DFT results

HSE06 hybrid DFT run on orthorhombic CuSrO2 (100) surface, thickness t = 8.9 Å finished: electronic density of states near the Fermi level (within about 0.2 eV) = 0.216 states/eV per atom
r2SCAN meta-GGA run on Ru4TaTi3 (No. 123) finished: cell volume per atom = 14.7 Å³/atom
DFT (PBEsol) run on CuAg9 (101) surface (No. 83), thickness t = 10.1 Å finished: specific surface energy = 1.26 J/m2
DFT-LDA run on SnGe3Si6 (No. 119), neutral Ge self-interstitial (Ge_i), 30-site supercell, all Δμ = 0 relative to the elemental phases (remark: doubtful: it includes the strain energy of another functional's geometry) finished: E_f = 2.86 eV
r2SCAN meta-GGA run on PbSi2C3 (No. 156), neutral Si-site vacancy (VSi) (site 1 of 4), 36 atoms/cell finished: average outward breathing displacement of the defect's nearest neighbours = -0.765 Å, maximum atomic displacement in the host lattice = 2.130 Å
DFT (PBEsol) run on Al2Cr3WC2 (11-20) surface (No. 156), thickness t = 5.7 Å finished: ⟨dNN⟩ = 2.086 Å, z_max − z_min of the slab's atomic positions = 4.552 Å, closest atom–atom distance = 1.880 Å
r2SCAN0 run on rhombohedral Sb2Te3 (R-3m), Mn substituting for Sb, 1 in 14 finished: largest atomic spin magnetic moment = 4.508 Bohr magnetons
HSE06 hybrid DFT run on CoCs2S2F (No. 164) finished: theoretical largest Eg near the Fermi energy = 2.126 eV, theoretical E_LUMO − E_HOMO = 2.126 eV
SCAN0 run on SnGe2Si5 (I-42m) finished: theoretical largest Eg near the Fermi energy = 1.797 eV, theoretical E_LUMO − E_HOMO = 1.797 eV
MGGAC run on VWO4 (010) surface (No. 60), thickness t = 16.6 Å (remark: not the ground state; doubtful: the cells may be in different spin or electronic states, so their differences needn't come from the stated change) finished: work function = 5.25 eV
HSE06 hybrid DFT run on AuPt2 (0001) surface (No. 164), thickness t = 20.9 Å finished: electronic density of states near the Fermi level (within about 0.2 eV) = 0.774 states/eV per atom
DFT (PBEsol) run on Al2Np (No. 227) finished: unit-cell edge length a = 7.653 Å [lab value: a = 7.785 Å (cubic Laves phase)]